Relaxed structures from a DFT study of interstitial C near the interface of SiO2 on 4H-SiC(1-100)

They can include metastable forms and reference structures, such as a clean host or a free molecule. Learned potentials proposed many of the starting structures, and made any amorphous part.

A periodic cell (C81H4O69Si112, charge +1, net moment 1 μB), relaxed in r2SCAN:
266
Lattice="12.3112 0 0 0 10.0772 0 -0.1149 0.7693 25.09" pbc="T T T"
C 11.189 6.987 0.009
Si 7.608 5.17 0.144
C 7.742 7.064 0.133
C 4.627 7.215 0.133
O 10.21 7.89 0.066
Si 4.542 5.298 0.153
C 1.624 7.193 0.215
H 3.056 10.054 0.171
Si 1.542 5.305 0.296
Si 10.753 5.026 0.383
C 6.08 4.603 1.036
Si 6.158 7.804 1.018
Si 6.091 2.729 1.129
Si 3.046 2.795 1.121
C 0.02 4.54 1.14
C 9.154 4.573 1.104
Si 3.128 7.791 1.132
Si 0.013 2.645 1.163
Si 9.183 2.707 1.231
C 3.061 4.688 1.181
Si 0.15 7.761 1.164
Si 9.02 7.961 1.2
C 12.24 9.633 1.187
C 3.059 9.656 1.195
C 6.166 9.693 1.156
C 9.123 9.804 1.229
Si 1.514 0.21 2.046
Si 4.599 0.235 2.026
C 1.546 2.102 2.032
C 4.563 2.128 2.005
Si 10.722 0.211 2.101
Si 7.62 0.288 2.122
C 10.758 2.11 2.061
C 7.619 2.165 2.076
C 6.169 7.154 2.825
Si -0.01 5.226 2.945
Si 3.068 5.277 2.944
Si 6.123 5.254 2.862
Si 9.195 5.268 2.904
C 0.007 7.122 2.91
C 3.082 7.165 2.913
C 9.23 7.171 2.871
Si 1.528 2.729 3.82
Si 4.584 2.741 3.801
Si 10.752 2.735 3.832
Si 7.657 2.76 3.839
C 1.527 4.62 3.825
C 4.604 4.632 3.798
C 7.663 4.646 3.787
C 10.738 4.631 3.793
Si 1.542 7.774 3.825
Si 4.624 7.786 3.783
Si 7.67 7.783 3.8
Si 10.77 7.775 3.804
C 1.513 9.66 3.82
C 4.607 9.673 3.804
C 10.746 9.656 3.848
C 7.667 9.67 3.851
Si -0.019 0.214 4.724
Si 3.06 0.213 4.704
Si 6.128 0.224 4.723
Si 9.21 0.218 4.736
C -0.02 2.113 4.703
C 3.057 2.109 4.698
C 6.123 2.119 4.693
C 9.209 2.118 4.708
Si 1.517 5.252 5.613
Si 4.602 5.257 5.582
Si 7.672 5.265 5.583
Si 10.747 5.258 5.59
C 1.524 7.146 5.598
C 10.757 7.148 5.575
C 4.614 7.153 5.564
C 7.684 7.156 5.569
Si -0.027 2.735 6.486
Si 3.052 2.732 6.475
Si 6.133 2.736 6.467
Si 9.218 2.737 6.494
C 3.063 4.623 6.486
C 6.134 4.624 6.458
C 9.215 4.627 6.471
C 12.277 4.624 6.486
Si -0.022 7.771 6.494
Si 3.071 7.77 6.482
Si 6.146 7.777 6.472
Si 9.221 7.777 6.481
C -0.023 9.658 6.492
C 3.056 9.658 6.478
C 6.138 9.663 6.484
C 9.221 9.664 6.498
C 4.597 2.106 7.327
C 1.504 2.106 7.355
C 7.674 2.109 7.353
C 10.757 2.116 7.392
Si 1.514 10.288 7.378
Si 4.597 10.287 7.362
Si 7.68 10.292 7.378
Si 10.758 10.294 7.399
Si 6.131 5.251 8.236
C 6.155 7.143 8.236
Si 3.061 5.247 8.282
Si 9.216 5.255 8.262
Si 12.268 5.251 8.281
C -0.032 7.144 8.275
C 3.07 7.142 8.264
C 9.22 7.148 8.254
Si 1.493 2.721 9.132
Si 4.6 2.729 9.086
Si 7.671 2.732 9.129
C 1.495 4.611 9.145
C 7.664 4.62 9.095
Si 4.631 7.755 9.143
C 4.604 9.639 9.123
C 7.688 9.658 9.145
Si 10.757 2.737 9.191
C 4.615 4.618 9.163
C 10.734 4.629 9.206
Si 1.519 7.766 9.153
Si 7.685 7.773 9.151
Si 10.738 7.772 9.181
C 1.507 9.652 9.153
C 10.761 9.661 9.173
C 3.059 2.07 9.913
C 6.116 2.092 9.962
C 9.203 2.102 10.025
Si 3.067 10.249 10.011
Si 6.136 10.285 10.002
C -0.01 2.118 10.107
Si -0.02 10.291 10.088
Si 9.223 10.296 10.054
Si 7.653 5.255 10.849
Si 1.487 5.254 10.921
C 1.521 7.145 10.93
C 4.671 7.133 10.926
C 7.688 7.153 10.932
Si 4.653 5.24 10.985
Si 10.723 5.277 11.021
C 10.716 7.17 10.986
Si 3.041 2.719 11.616
Si 6.071 2.693 11.721
C 3.038 4.606 11.745
Si 9.215 2.702 11.804
C 9.125 4.579 11.779
Si 3.115 7.716 11.774
Si -0.029 7.778 11.815
Si 6.181 7.819 11.834
C 3.079 9.587 11.789
C 6.143 9.692 11.767
C 9.226 9.712 11.843
Si -0.013 2.771 11.931
C 6.211 4.567 11.858
C -0.042 4.665 11.927
Si 9.182 7.835 11.876
C -0.018 9.642 11.882
C 1.614 2.066 12.646
C 4.518 2.107 12.596
C 7.608 2.13 12.638
C 10.74 2.101 12.724
Si 1.571 10.239 12.681
Si 4.594 10.293 12.657
Si 7.653 10.341 12.686
Si 10.766 10.304 12.804
O 8.699 4.962 13.151
O 3.287 6.941 13.225
O 12.225 7.111 13.314
Si 7.155 4.465 13.528
Si 2.99 5.351 13.457
O 6.393 7.5 13.46
O 8.985 7.572 13.506
Si 0.075 5.513 13.623
H 10.674 2.496 13.748
O 2.118 2.537 13.948
O 7.31 2.851 13.889
Si 3.762 2.786 14.133
H 4.626 9.83 14.06
O 1.561 5.267 14.197
O 1.723 9.725 14.205
O 7.616 9.721 14.199
O 4 4.414 14.333
Si 7.666 8.09 14.343
O 10.822 9.828 14.375
O 11.378 5.062 14.803
O 6.639 5.132 14.869
O 4.184 2.077 15.496
Si 1.767 8.998 15.642
O 2.814 7.753 15.711
O 7.667 7.791 15.934
O 0.252 8.494 15.937
Si 11.198 9.377 15.894
Si 11.323 4.634 16.365
Si 6.095 5.155 16.389
O 11.03 3.042 16.459
O 5.077 6.416 16.468
O 9.987 8.605 16.606
O 2.272 10.108 16.722
O 11.523 0.564 16.831
Si 3.982 7.53 16.823
Si 4.178 2.832 16.93
O 5.462 3.783 16.962
O 2.93 3.846 17.112
O 0.431 4.904 17.135
O 10.101 5.372 17.1
O 4.61 9.027 17.124
O 7.403 5.242 17.284
Si 8.541 8.281 17.25
Si 11.69 1.988 17.496
Si 3.556 10.152 17.721
O 0.917 2.403 17.775
O 4.152 1.567 17.949
Si 1.509 3.913 17.852
Si 8.784 5.464 18.033
O 7.849 9.567 18.006
O 3.208 7.096 18.189
O 8.695 7.077 18.362
O 10.998 2.065 18.954
O 8.845 4.288 19.175
O 3.096 9.587 19.175
O 1.765 4.354 19.388
Si 3.292 8.011 19.522
Si 8.019 10.095 19.555
O 7.866 1.673 19.791
O 9.555 9.667 19.843
O 4.765 7.806 20.116
Si 8.502 3.143 20.309
O 11.751 8.144 20.333
O 2.11 7.542 20.491
O 7.02 9.183 20.505
Si 11.246 2.123 20.555
Si 1.177 4.321 20.886
Si 10.734 9.309 20.869
O 0.15 3.08 21.028
O 9.854 2.732 21.118
Si 0.639 7.328 21.077
Si 6.049 7.978 21.055
O 11.54 10.7 21.115
O 0.38 5.726 21.15
O 6.677 6.485 21.208
O 7.622 4.003 21.409
O 2.424 4.108 21.943
O 9.068 6.29 21.991
Si 7.64 5.497 22.061
O 9.997 8.789 22.214
O 5.496 8.301 22.536
O 0.647 7.948 22.573
Si 9.395 7.528 22.998
O 2.972 9.023 23.072
H 11.649 6.426 23.398
Si 2.76 4.498 23.471
Si 1.467 8.831 23.626
Si 4.5 8.948 23.591
O 4.104 5.424 23.739
O 7.347 5.411 23.686
O 0.777 10.317 23.695
O 4.997 10.509 23.716
O 8.031 8.057 23.813
O 7.657 0.894 23.862
O 10.495 0.92 23.912
O 1.479 5.429 23.891
C 10.824 6.827 23.982
Si 6.18 1.145 24.549
Si 11.991 1.056 24.565
Si 9.063 1.261 24.601
O 2.873 3.268 24.567
O 5.976 2.755 24.741
O -0.071 2.674 24.765
O 9.07 2.889 24.797

A periodic cell (C81H4O69Si112), relaxed in r2SCAN:
266
Lattice="12.3112 0 0 0 10.0772 0 -0.1149 0.7693 25.09" pbc="T T T"
Si 7.643 5.159 0.141
C 7.814 7.056 0.142
Si 4.542 5.295 0.163
C 4.627 7.208 0.157
H 3.06 10.052 0.182
Si 1.497 5.331 0.32
C 1.517 7.217 0.273
Si 10.739 5.299 0.402
C 10.838 7.17 0.565
C 6.096 4.592 1.029
Si 6.203 7.784 1.02
Si 6.118 2.709 1.127
Si 3.047 2.811 1.129
C 9.177 4.558 1.092
C 12.296 4.574 1.138
Si 3.089 7.788 1.144
Si -0.003 2.683 1.154
Si 9.214 2.713 1.21
C 3.053 4.703 1.185
Si 9.23 7.814 1.178
C 3.072 9.658 1.208
C 6.195 9.671 1.156
C 9.206 9.696 1.191
C 12.282 9.694 1.226
Si 0.056 7.831 1.297
Si 4.623 0.224 2.023
C 1.548 2.131 2.035
C 4.577 2.123 2.002
Si 1.537 0.241 2.059
Si 7.684 0.221 2.091
Si 10.748 0.217 2.106
C 7.656 2.117 2.06
C 10.763 2.11 2.073
C 6.184 7.137 2.835
Si -0.005 5.235 2.948
Si 6.137 5.239 2.859
Si 9.2 5.241 2.902
Si 3.071 5.277 2.949
C 9.233 7.138 2.936
C 3.086 7.164 2.933
C 0.034 7.134 3.017
Si 1.536 2.735 3.821
Si 4.597 2.733 3.796
Si 7.675 2.73 3.823
Si 10.762 2.731 3.834
C 1.533 4.621 3.839
C 4.613 4.623 3.8
C 7.669 4.616 3.79
C 10.748 4.62 3.809
Si 4.639 7.775 3.781
Si 7.692 7.759 3.805
Si 10.773 7.758 3.847
C 7.691 9.649 3.846
C 1.533 9.666 3.837
C 4.624 9.664 3.807
Si 1.561 7.776 3.866
C 10.759 9.647 3.86
Si -0.007 0.209 4.729
Si 3.078 0.209 4.708
Si 6.15 0.209 4.711
Si 9.224 0.205 4.737
C -0.009 2.107 4.712
C 3.07 2.105 4.701
C 6.137 2.103 4.691
C 9.221 2.103 4.717
Si 1.526 5.249 5.62
Si 4.612 5.247 5.581
Si 7.679 5.247 5.58
Si 10.754 5.248 5.596
C 1.544 7.143 5.636
C 4.624 7.144 5.573
C 7.688 7.139 5.585
C 10.763 7.138 5.617
Si -0.018 2.727 6.487
Si 3.064 2.725 6.474
Si 6.144 2.723 6.461
Si 9.226 2.725 6.493
C -0.026 4.617 6.498
C 3.073 4.615 6.494
C 6.141 4.61 6.463
C 9.221 4.614 6.481
Si -0.011 7.762 6.511
Si 3.088 7.761 6.497
Si 6.156 7.763 6.475
Si 9.224 7.762 6.494
C -0.012 9.65 6.503
C 3.071 9.651 6.487
C 6.152 9.651 6.484
C 9.229 9.651 6.507
C 4.609 2.095 7.331
C 1.515 2.098 7.36
C 7.682 2.097 7.358
C 10.766 2.106 7.399
Si 1.525 10.279 7.38
Si 4.611 10.277 7.361
Si 7.689 10.28 7.378
Si 10.766 10.283 7.4
Si 6.138 5.239 8.236
C 6.16 7.131 8.246
Si -0.036 5.241 8.286
Si 3.07 5.238 8.286
Si 9.221 5.243 8.265
C -0.024 7.134 8.295
C 3.081 7.132 8.281
C 9.223 7.136 8.271
Si 1.501 2.711 9.132
Si 4.609 2.717 9.085
Si 7.678 2.72 9.129
C 7.67 4.607 9.102
C 4.613 9.629 9.127
Si 10.763 2.726 9.191
C 1.502 4.602 9.154
C 4.623 4.606 9.171
C 10.739 4.618 9.214
Si 4.639 7.744 9.15
Si 1.527 7.756 9.162
Si 7.689 7.761 9.157
Si 10.742 7.761 9.189
C 1.515 9.643 9.16
C 7.694 9.646 9.152
C 10.766 9.65 9.179
C 3.067 2.059 9.917
C 6.123 2.08 9.967
C 9.209 2.091 10.03
Si 3.075 10.238 10.011
Si 6.143 10.274 10.005
C -0.003 2.108 10.111
Si -0.015 10.28 10.087
Si 9.228 10.284 10.057
Si 1.492 5.244 10.925
Si 7.657 5.243 10.852
C 1.526 7.135 10.941
C 4.675 7.121 10.935
C 7.691 7.141 10.941
Si 4.658 5.228 10.988
Si 10.726 5.266 11.025
C 10.72 7.158 10.997
Si 3.046 2.708 11.616
Si 6.077 2.68 11.722
Si 9.218 2.691 11.806
C 3.042 4.595 11.751
C 9.128 4.568 11.787
Si 3.12 7.704 11.781
Si -0.025 7.767 11.82
Si 6.183 7.806 11.836
C 3.084 9.576 11.792
C 6.147 9.681 11.773
C 9.229 9.7 11.848
Si -0.009 2.76 11.93
C 6.215 4.554 11.863
C -0.04 4.655 11.935
Si 9.185 7.823 11.88
C -0.019 9.631 11.883
C 1.617 2.055 12.644
C 4.522 2.096 12.6
C 7.612 2.116 12.644
C 10.744 2.091 12.727
Si 1.57 10.229 12.671
Si 4.598 10.282 12.659
Si 7.656 10.327 12.691
Si 10.767 10.295 12.807
O 8.7 4.947 13.161
O 3.289 6.929 13.235
O 12.229 7.101 13.323
Si 7.155 4.45 13.53
Si 2.99 5.339 13.46
O 6.391 7.485 13.462
O 8.985 7.558 13.511
Si 0.075 5.503 13.629
H 10.68 2.485 13.751
O 2.121 2.519 13.95
O 7.313 2.837 13.895
Si 3.763 2.774 14.134
H 4.626 9.822 14.064
O 1.561 5.254 14.203
O 1.701 9.704 14.191
O 7.616 9.705 14.204
O 3.997 4.402 14.339
Si 7.663 8.072 14.342
O 10.814 9.829 14.383
O 11.376 5.061 14.813
O 6.627 5.113 14.869
O 4.181 2.071 15.502
Si 1.741 8.993 15.632
O 2.786 7.749 15.71
O 7.649 7.757 15.928
O 0.229 8.492 15.944
Si 11.171 9.368 15.904
O 11.022 3.018 16.435
Si 11.304 4.614 16.368
Si 6.071 5.155 16.383
O 5.06 6.423 16.443
O 9.955 8.588 16.598
O 2.248 10.127 16.683
Si 3.963 7.531 16.814
O 11.479 0.544 16.862
Si 4.151 2.831 16.932
O 5.428 3.792 16.97
O 2.896 3.835 17.109
O 10.068 5.33 17.103
O 4.575 9.035 17.114
O 0.4 4.882 17.159
Si 8.512 8.253 17.248
O 7.372 5.24 17.284
Si 11.662 1.978 17.502
Si 3.514 10.157 17.703
O 0.897 2.376 17.769
Si 1.482 3.887 17.868
O 4.12 1.566 17.951
Si 8.754 5.437 18.041
O 7.779 9.523 17.987
O 3.204 7.084 18.179
O 8.683 7.052 18.36
O 10.969 2.109 18.953
O 3.006 9.586 19.135
O 8.788 4.251 19.171
O 1.746 4.306 19.404
Si 3.253 8.021 19.501
Si 7.997 10.049 19.535
O 9.568 9.681 19.708
O 7.819 1.627 19.783
O 4.734 7.903 20.085
Si 8.437 3.105 20.308
O 11.752 8.145 20.293
O 2.095 7.509 20.463
O 7.051 9.103 20.51
Si 11.199 2.123 20.561
Si 10.696 9.294 20.792
Si 1.144 4.31 20.903
O 0.099 3.08 21.047
O 9.794 2.714 21.117
O 0.352 5.722 21.117
Si 0.624 7.326 21.064
Si 5.996 7.958 21.061
O 11.489 10.689 21.082
O 6.455 6.399 21.21
O 7.518 3.953 21.384
O 8.867 6.316 21.789
O 2.386 4.113 21.963
Si 7.507 5.46 22.019
O 9.851 8.749 22.041
O 0.659 7.945 22.541
O 5.467 8.315 22.538
Si 9.29 7.481 22.855
H 11.429 6.315 23.069
O 2.935 8.987 23.138
Si 2.738 4.52 23.491
Si 4.473 8.94 23.62
O 4.1 5.423 23.743
O 7.35 5.423 23.663
C 10.688 6.729 23.747
Si 1.4 8.814 23.667
O 0.796 10.339 23.7
O 4.99 10.499 23.731
O 8.107 8.139 23.828
O 10.52 0.846 23.913
O 7.67 0.882 23.86
O 1.476 5.469 23.904
O 11.076 8.09 24.242
Si 6.194 1.124 24.549
Si 12.006 1.054 24.583
Si 9.091 1.207 24.6
O 2.856 3.282 24.575
O 5.984 2.736 24.738
O -0.091 2.681 24.766
O 9.106 2.834 24.799

A periodic cell (C81H4O69Si112, charge +2), relaxed in r2SCAN:
266
Lattice="12.3112 0 0 0 10.0772 0 -0.1149 0.7693 25.09" pbc="T T T"
Si 7.592 5.168 0.128
Si 4.541 5.3 0.145
C 7.749 7.062 0.126
C 4.632 7.217 0.125
O 10.199 7.84 0.098
C 1.629 7.2 0.203
H 3.06 10.062 0.166
Si 1.553 5.312 0.289
Si 10.751 4.941 0.359
C 6.078 4.606 1.032
Si 6.152 7.811 1.021
Si 6.088 2.73 1.125
Si 3.048 2.799 1.115
C 0.011 4.549 1.125
C 9.157 4.566 1.072
Si 3.136 7.799 1.128
Si 0.01 2.632 1.166
Si 9.179 2.689 1.234
C 3.06 4.693 1.179
Si 0.183 7.785 1.176
Si 8.994 7.97 1.234
C 12.245 9.643 1.185
C 3.061 9.662 1.19
C 6.167 9.697 1.152
C 9.124 9.802 1.228
Si 1.522 0.216 2.048
Si 4.6 0.24 2.026
C 1.547 2.11 2.029
C 4.562 2.132 2.001
Si 10.724 0.21 2.105
Si 7.616 0.289 2.124
C 10.756 2.111 2.063
C 7.617 2.165 2.073
C 6.168 7.156 2.822
Si 3.069 5.281 2.942
Si 6.12 5.257 2.859
Si 9.2 5.27 2.912
C 0.001 7.122 2.903
C 3.081 7.17 2.907
C 9.227 7.169 2.88
Si -0.014 5.229 2.955
Si 1.528 2.732 3.822
Si 4.584 2.745 3.8
Si 10.751 2.733 3.839
Si 7.656 2.758 3.84
C 1.524 4.623 3.818
C 4.604 4.635 3.794
C 7.664 4.646 3.775
C 10.737 4.631 3.79
Si 1.546 7.779 3.827
Si 4.622 7.791 3.785
Si 7.662 7.786 3.81
Si 10.769 7.78 3.812
C 1.513 9.664 3.817
C 4.607 9.677 3.802
C 7.666 9.672 3.85
C 10.747 9.658 3.848
Si -0.018 0.216 4.729
Si 3.062 0.216 4.707
Si 6.126 0.226 4.726
Si 9.208 0.22 4.74
C -0.02 2.115 4.702
C 3.057 2.112 4.695
C 6.122 2.121 4.69
C 9.208 2.119 4.707
Si 1.515 5.255 5.615
Si 4.601 5.26 5.582
Si 7.673 5.267 5.584
Si 10.746 5.26 5.597
C 1.522 7.149 5.593
C 10.757 7.149 5.575
C 4.613 7.156 5.561
C 7.682 7.156 5.57
Si -0.027 2.736 6.49
Si 3.051 2.735 6.477
Si 6.132 2.738 6.468
Si 9.216 2.737 6.497
C 3.062 4.626 6.481
C 6.134 4.625 6.453
C 9.213 4.628 6.469
C 12.276 4.626 6.484
Si -0.022 7.774 6.498
Si 3.071 7.773 6.484
Si 6.143 7.78 6.475
Si 9.22 7.779 6.485
C -0.023 9.66 6.492
C 3.055 9.66 6.476
C 6.138 9.665 6.483
C 9.221 9.665 6.498
C 4.596 2.108 7.326
C 1.504 2.108 7.354
C 7.672 2.111 7.352
C 10.757 2.117 7.391
Si 1.514 10.29 7.382
Si 4.596 10.29 7.365
Si 7.678 10.294 7.381
Si 10.758 10.296 7.402
Si 6.131 5.254 8.236
C 6.154 7.145 8.235
Si 3.06 5.25 8.283
Si 9.215 5.257 8.265
Si 12.268 5.253 8.284
C -0.032 7.145 8.274
C 3.068 7.144 8.262
C 9.219 7.149 8.253
Si 1.493 2.722 9.134
Si 4.599 2.731 9.088
Si 7.67 2.734 9.131
C 1.495 4.613 9.144
C 7.663 4.621 9.095
Si 4.629 7.758 9.145
C 4.603 9.641 9.123
C 7.688 9.66 9.145
Si 10.758 2.738 9.192
C 4.615 4.62 9.161
C 10.732 4.629 9.205
Si 1.518 7.768 9.156
Si 7.684 7.775 9.152
Si 10.737 7.774 9.184
C 1.507 9.654 9.153
C 10.761 9.662 9.173
C 3.058 2.071 9.914
C 6.116 2.094 9.962
C 9.203 2.104 10.024
Si 3.066 10.251 10.015
Si 6.135 10.287 10.005
C -0.011 2.119 10.107
Si -0.019 10.291 10.091
Si 9.223 10.296 10.057
Si 7.65 5.258 10.85
Si 1.487 5.256 10.923
C 1.52 7.146 10.93
C 4.671 7.135 10.925
C 7.687 7.155 10.931
Si 4.651 5.243 10.987
Si 10.725 5.277 11.022
C 10.716 7.169 10.985
Si 3.04 2.721 11.618
Si 6.067 2.696 11.722
C 3.038 4.608 11.746
Si 9.218 2.701 11.802
C 9.121 4.58 11.783
Si 3.114 7.717 11.777
Si -0.029 7.778 11.817
Si 6.18 7.82 11.836
C 3.079 9.589 11.79
C 6.144 9.695 11.769
C 9.226 9.712 11.843
Si -0.013 2.772 11.931
C 6.21 4.57 11.859
C -0.043 4.665 11.927
Si 9.182 7.835 11.877
C -0.018 9.642 11.883
C 1.613 2.066 12.649
C 4.517 2.108 12.598
C 7.606 2.13 12.643
C 10.738 2.1 12.725
Si 1.57 10.238 12.686
Si 4.594 10.294 12.661
Si 7.655 10.338 12.691
Si 10.767 10.303 12.808
O 8.701 4.958 13.151
O 3.287 6.942 13.226
O 12.222 7.11 13.314
Si 7.153 4.471 13.531
Si 2.99 5.353 13.46
O 6.393 7.496 13.458
O 8.983 7.567 13.505
Si 0.073 5.513 13.626
H 10.672 2.496 13.749
O 2.116 2.539 13.948
O 7.321 2.853 13.884
Si 3.76 2.787 14.138
H 4.627 9.83 14.063
O 1.56 5.267 14.197
O 1.725 9.724 14.208
O 7.616 9.716 14.2
O 4 4.415 14.333
Si 7.666 8.085 14.345
O 10.822 9.826 14.376
O 11.373 5.056 14.799
O 6.642 5.128 14.876
O 4.181 2.074 15.498
Si 1.766 8.995 15.646
O 2.813 7.749 15.712
O 7.666 7.783 15.934
O 0.251 8.489 15.935
Si 11.199 9.372 15.895
Si 11.318 4.63 16.361
Si 6.092 5.152 16.395
O 11.024 3.038 16.459
O 5.075 6.413 16.468
O 9.987 8.598 16.602
O 2.27 10.103 16.728
O 11.521 0.559 16.834
Si 3.98 7.526 16.825
Si 4.175 2.827 16.934
O 5.46 3.777 16.964
O 2.928 3.842 17.113
O 0.427 4.902 17.128
O 10.094 5.369 17.093
O 4.608 9.022 17.13
Si 8.542 8.275 17.247
O 7.396 5.24 17.295
Si 11.686 1.984 17.494
Si 3.554 10.148 17.725
O 0.912 2.403 17.778
Si 1.504 3.912 17.846
O 4.15 1.563 17.953
Si 8.783 5.464 18.032
O 7.852 9.565 18
O 3.208 7.089 18.192
O 8.698 7.077 18.364
O 10.993 2.058 18.956
O 8.85 4.292 19.181
O 3.098 9.581 19.182
O 1.754 4.361 19.384
Si 3.293 8.005 19.521
Si 8.018 10.096 19.543
O 7.868 1.673 19.781
O 9.55 9.662 19.847
O 4.763 7.794 20.127
Si 8.504 3.138 20.3
O 11.756 8.142 20.328
O 2.115 7.534 20.499
O 7.018 9.19 20.5
Si 11.243 2.121 20.553
Si 1.169 4.319 20.879
Si 10.739 9.308 20.856
O 0.145 3.077 21.033
Si 6.055 7.981 21.045
O 9.851 2.728 21.122
Si 0.641 7.323 21.07
O 11.536 10.699 21.123
O 0.373 5.724 21.161
O 6.711 6.498 21.198
O 7.617 3.992 21.407
O 2.419 4.107 21.938
Si 7.637 5.483 22.048
O 9.088 6.25 22.023
O 10.011 8.77 22.21
O 5.518 8.295 22.538
O 0.641 7.945 22.574
Si 9.388 7.52 22.981
O 2.982 9.019 23.057
Si 2.758 4.497 23.461
H 11.69 6.421 23.487
Si 1.478 8.836 23.606
Si 4.51 8.948 23.577
O 4.097 5.427 23.735
O 7.328 5.415 23.675
O 0.783 10.32 23.69
O 4.997 10.51 23.71
O 8.049 8.069 23.821
O 7.658 0.892 23.859
O 10.495 0.886 23.923
O 1.473 5.427 23.89
C 10.843 6.869 24.014
Si 6.178 1.148 24.541
Si 11.998 1.058 24.558
Si 9.062 1.254 24.596
O 2.869 3.271 24.563
O 5.979 2.758 24.736
O -0.085 2.678 24.761
O 9.082 2.882 24.795
C 11.101 7.828 25.054
